First-principles data

At the r2SCAN with HSE06 band edges level, MgAu on α-Ga2O3(0001) (remark: this method failed its lab check) shows a Schottky barrier height for electrons of 0.22 eV and a Schottky barrier height for holes of 4.40 eV.
According to r2SCAN+rVV10, P4/mmm BaNb4O6(001) on P4/nmm LaSF(001) (remark: this method failed a lab check: work of separation) has a work of separation per unit area of 1.26 J m-2.
At the r2SCAN+rVV10 with HSE06 band edges level, Pn-3m SiC2N4(110) on Cc Ga2Se3(010) shows a valence band offset (SiC2N4 relative to Ga2Se3) of -1.45 eV and a conduction band offset (SiC2N4 relative to Ga2Se3) of 2.05 eV.
At the r2SCAN+rVV10 level, Pm-3m NiAl(110) on P4mm BaTiO3(110) shows a closest atomic contact across the interface of 1.80 Å and a dipole potential step across the interface of 1.19 eV.
According to DFT (r2SCAN), ZrRu on GaN(000-1) has an interface energy E_int of 1.09 J m-2.
According to r2SCAN+rVV10 with HSE06 band edges, Amm2 BaTiO3(010) contacted by Fm-3m Rh2P(110) (remark: this method failed a lab check: a barrier's change between two metals on one substrate) has a Schottky barrier height for electrons of 0.53 eV and a Schottky barrier height for holes of 2.98 eV.
At the r2SCAN+rVV10 with HSE06 band edges level, F-43m InAs(110) on Fd-3m CoCr2O4(110) shows a valence band offset (InAs relative to CoCr2O4) of 1.50 eV and a conduction band offset (InAs relative to CoCr2O4) of -2.06 eV.
As measured, Ge (cubic, Fd-3m) has an electronic permittivity of 16. At the DFT (r2SCAN) level, Ge [Fd-3m, cubic] (remark: a coarse k-mesh leaves it low) shows a relative permittivity (electronic part) of 15.1.
According to DFT (r2SCAN), Zr2Si on Ge(001) has an interface energy E_int of 0.37 J m-2.
According to a dielectric-dependent hybrid with spin–orbit coupling, the La0.5Bi0.5ScO3/Ba0.5Sr0.5TiO3 interface grown on Ba0.5Sr0.5TiO3(001) has a valence band offset (La0.5Bi0.5ScO3 relative to Ba0.5Sr0.5TiO3) of 0.686 eV, a calculated band gap of La0.5Bi0.5ScO3 of 3.780 eV and a calculated band gap of Ba0.5Sr0.5TiO3 of 3.286 eV.
According to DFT (r2SCAN), Mn3Ti on top of a-HfSiO4 (remark: a learned potential made the glass; this method failed a lab check: effective work function on HfO₂) has an effective metal work function of 4.061 eV.
At the r2SCAN+rVV10 level, Ru(0001) on TiO2(110) (brookite structure) shows an interfacial distance of 1.90 Å.
At the r2SCAN+rVV10 level, Pmmn Ag3Sn(100) on R-3m Ba3Nb2O8(0001) shows a closest atomic contact across the interface of 2.16 Å and a dipole potential step across the interface of 2.49 eV.
At the r2SCAN+rVV10 level, K(110) on Mo2N(101) (anti-anatase structure) shows an interfacial distance of 2.01 Å.
At the DFT (r2SCAN) level, MoSi2 on InP(001) shows an interface energy E_int of 1.49 J m-2.
According to r2SCAN+rVV10 with HSE06 band edges, I4/mmm OsAl2(101) contacted by Cmcm HfGe2(001) (remark: this method failed a lab check: a barrier's change between two metals on one substrate) has a Schottky barrier height for electrons of 0.78 eV and a Schottky barrier height for holes of 0.25 eV.